{"formula": "GaZn4Ca5 (101)", "sg": "P4/mmm", "case": "3.5 Å film", "xc": "r2SCAN meta-GGA", "surface formation energy [J/m2]": 0.89}
{"formula": "CuNiCo2 (11-20)", "sg": "R3m", "case": "7.4 Å film", "xc": "HSE12s", "remark": "doubtful: it includes the strain energy of another functional's geometry", "surface formation energy [J/m2]": 0.89}
{"formula": "Ti3Hf2Ge4 (010)", "sg": "P21/c", "case": "10.3 Å film", "xc": "r2SCAN+SOC", "remark": "doubtful: it includes the strain energy of another functional's geometry", "surface formation energy [J/m2]": 2.18}
{"formula": "IrRu2Si3 (110)", "sg": "P4/mmm", "case": "6.3 Å film", "xc": "r2SCAN meta-GGA", "surface formation energy [J/m2]": 1.14}
{"formula": "Au2MnMg (110)", "sg": "P4/mmm", "case": "11.3 Å film", "xc": "DFT (PBEsol)", "surface formation energy [J/m2]": 1.14}
{"formula": "AgNi4S8 (001)", "sg": "F-43m", "case": "9.6 Å film", "xc": "DFT (PBEsol)", "surface formation energy [J/m2]": 0.35}
{"formula": "ScYN2 (010)", "sg": "C2/m", "case": "9.9 Å film", "xc": "r2SCAN meta-GGA", "surface formation energy [J/m2]": 2.36}
{"formula": "Co2Fe (11-20)", "sg": "P-3m1", "case": "7.9 Å film", "xc": "EAM (force field)", "surface formation energy [J/m2]": 1.85}
{"formula": "UAuSn", "sg": "P63/mmc", "case": "(11-20) surface, 10.0 Å film", "xc": "DFT-LDA", "remark": "doubtful: it includes the strain energy of another functional's geometry", "surface formation energy [J/m2]": 1.18}
{"formula": "Al3AsSb2 (100)", "sg": "I-4m2", "case": "4.3 Å film", "xc": "HSE06 hybrid DFT", "surface formation energy [J/m2]": 0.54}
{"formula": "AlGaP2 (001)", "sg": "P21/m", "case": "19.3 Å film", "xc": "DFT-LDA", "remark": "doubtful: it includes the strain energy of another functional's geometry", "surface formation energy [J/m2]": 0.61}
{"formula": "BiSO3F (010)", "sg": "P21/m", "case": "14.2 Å film", "xc": "HSE06 hybrid DFT", "remark": "doubtful: it includes the strain energy of another functional's geometry", "surface formation energy [J/m2]": 0.24}
{"formula": "Cu5Sn", "sg": "Cmmm", "case": "(100) surface, 3.8 Å film", "xc": "PET-OMat-S (machine-learned potential)", "surface formation energy [J/m2]": 1.20}
{"formula": "UCdO4", "sg": "Cmmm", "case": "(010) surface, 3.5 Å film", "xc": "CHGNet 0.3.0+D3(BJ) (machine-learned potential)", "surface formation energy [J/m2]": 0.47}
{"formula": "Ni3Pd2PtFe4 (110)", "sg": "P4mm", "case": "5.5 Å film", "xc": "HSE06 hybrid DFT", "remark": "doubtful: it includes the strain energy of another functional's geometry", "surface formation energy [J/m2]": 1.77}
{"formula": "MgLaNi2Ga2", "sg": "P-3m1", "case": "(11-20) surface, 4.2 Å film", "xc": "vdW-DF-C09", "remark": "doubtful: it includes the strain energy of another functional's geometry", "surface formation energy [J/m2]": 1.48}
{"formula": "Na2Tl3Br5", "sg": "C2/m", "case": "(110) surface, 8.4 Å film", "xc": "PET-OMat-S (machine-learned potential)", "surface formation energy [J/m2]": 0.18}
{"formula": "In4CuPd2 (10-11)", "sg": "R-3m", "case": "3.6 Å film", "xc": "SevenNet-l3i5 (machine-learned potential)", "surface formation energy [J/m2]": 0.61}
{"formula": "ZnZr4Hf (110)", "sg": "P4/mmm", "case": "6.6 Å film", "xc": "PET-OMat-S (machine-learned potential)", "surface formation energy [J/m2]": 1.46}
{"formula": "PdCoSi (100)", "sg": "P4/nmm", "case": "3.5 Å film", "xc": "HSE06 hybrid DFT", "remark": "doubtful: it includes the strain energy of another functional's geometry", "surface formation energy [J/m2]": 1.36}
{"formula": "FrLiZnPo2", "sg": "I-4m2", "case": "(100) surface, 6.8 Å film", "xc": "HSE06 hybrid DFT", "surface formation energy [J/m2]": 0.29}
{"formula": "PdCsO6I (11-20)", "sg": "P312", "case": "7.7 Å film", "xc": "DFT (PBEsol)", "surface formation energy [J/m2]": 1.03}
{"formula": "Al2Ru3Ti (010)", "sg": "Cmmm", "case": "6.3 Å film", "xc": "r2SCAN+rVV10", "surface formation energy [J/m2]": 2.62}
{"formula": "K2CN2 (100)", "sg": "C2/m", "case": "5.4 Å film", "xc": "HSE06 hybrid DFT", "surface formation energy [J/m2]": 0.23}